Simulation summary

crystal; space group; system; method; remark; result; measured
In27BiP26; F-43m; -; DFT (r2SCAN); -; electronic permittivity by r2SCAN 10.03; -
HoFeO3; Pnma; (100) slab; band alignment (HSE06, as a correction to r2SCAN+rVV10); "about 0.3 eV less on a face of like energy; 4f levels left out"; "limiting barrier from silicon by HSE06 1.13 eV; barrier for electrons from silicon by HSE06 at the most stable face 1.13 eV"; -
ordered Ba0.5Sr0.5O; R-3m; chlorine interstitial (Cl(i)); DFT (r2SCAN); -; change of the cell's net moment with one Cl atom added 1 μB; -
Hf6CN2; P4_2/mnm; -; DFT (r2SCAN); -; "density 13.10 g/cm³; energy above competing phases 30 meV/atom; cohesive energy 7.30 eV/atom; states at Fermi level 0.36 per eV per atom"; -
perovskite CaCrO3; -; -; r2SCAN+U+rVV10; -; volume 10.4 Å³/atom; -
Ir2BeGa; Fm-3m; boron interstitial (B(i)); DFT (r2SCAN); -; "binding energy of one added B atom -1.78 eV; volume that one added B atom takes up 10.5 Å³; change of the cell's net moment with one B atom added 0.00 μB"; -
ordered AlSb0.5As0.5; P-4m2; zinc interstitial (Zn(i)); the study of a defect in DD-RSH-CAM (on r2SCAN+rVV10's structures); -; "defect's donor level by DD-RSH-CAM, below the conduction-band bottom 0.34 eV; defect's deepest level by DD-RSH-CAM, from the nearer band edge 0.61 eV"; -
Mg4Mo2O9; C2/c; (10-2) surface; DFT (r2SCAN); -; "semilocal electron affinity 4.05 eV; semilocal ionisation energy 4.50 eV"; -
LuMn6Al6; Imm2; -; DFT (r2SCAN); -; "density 5.56 g/cm³; energy above competing phases 38 meV/atom; cohesive energy 3.79 eV/atom; states at Fermi level 0.47 per eV per atom"; -
AlZr3N2; P6_3/mmc; -; r2SCAN+rVV10; -; volume 14.8 Å³/atom; -
Cu16Cd8HfSn7Te32; I-42m; -; r2SCAN+rVV10; -; volume 29.9 Å³/atom; -
In2SiTe; I-42d; -; r2SCAN+rVV10; -; "density 5.07 g/cm³; energy above competing phases 80 meV/atom; cohesive energy 3.28 eV/atom"; -
Y2Ti3O9; Pnma; -; HSEsol; -; net magnetic moment 0.00 μB/atom; -
YFe3Al2; Cmmm; (110) surface; DFT (r2SCAN); -; surface energy 1.64 J/m2; -
Ga4SnSb2Se; I-42m; -; r2SCAN+rVV10; -; "shear modulus 31 GPa; Young's modulus 79 GPa"; -
Sr5Pt2Zn5; C2/m; -; DFT (r2SCAN); -; formation energy -0.47 eV/atom; -
Nb2Te3; C2/m; -; DFT (r2SCAN); the magnetic order is undecided; net magnetic moment 0.02 μB/atom; -
Be2Si2As3P; C2; -; r2SCAN+rVV10; -; "density 3.76 g/cm³; energy above competing phases 3 meV/atom; cohesive energy 4.10 eV/atom"; -
CaPtGe; Pnma; (201) slab; DFT (r2SCAN); -; surface energy 1.02 J/m2; -
zinc-blende AlP; -; -; DFT (r2SCAN); -; formation energy -0.74 eV/atom; formation enthalpy -0.8628 eV/atom (single crystal, 298 K)
CaHf3N4; P6_3/mmc; (10-12) slab; DFT (PBEsol); -; surface energy 1.88 J/m2; -
Cd5OS4; I-4m2; (118) slab; DFT (r2SCAN); -; surface energy 0.60 J/m2; -
CaLaAl3O7; P2_1; (110) slab; DFT (r2SCAN); -; surface energy 1.30 J/m2; -
SrPd3Al2; P6/mmm; -; DFT (r2SCAN); -; bulk modulus 108 GPa; -
LuYO2(O2); Cm; -; DFT (r2SCAN); -; "depth of the self-trapped hole's level 1.87 eV; hole self-trapping energy 0.68 eV"; -
BaGeTeO6; P-6c2; (0001) slab; DFT (r2SCAN); -; ionization energy 4.18 eV; -
ordered Mg0.5Cd0.5O; I-42d; -; DFT (r2SCAN); -; "density 5.06 g/cm³; energy above competing phases 111 meV/atom; cohesive energy 4.12 eV/atom"; -
Zr2SnN; P63/mmc; (10-10) surface; DFT (r2SCAN); -; work function 3.35 eV; -
Gd5Y3O12; I2_12_12_1; -; DFT (r2SCAN); the magnetic order is undecided; net magnetic moment 0.35 μB/atom; -
Zn3Te2Se; Cc; -; the study of doping limits (r2SCAN+rVV10, against HSE06's band edges); -; "n-type doping limit below the conduction-band bottom 0.29 eV; p-type doping limit above the valence-band top -0.53 eV"; -
Sr2GeS4; P2_1/m; -; derived from a search for surface states (r2SCAN); -; share of the crystal's semilocal gap that the face keeps 100 %; -
PbAu2F8; I422; -; DFT (r2SCAN); -; bulk modulus 33 GPa; -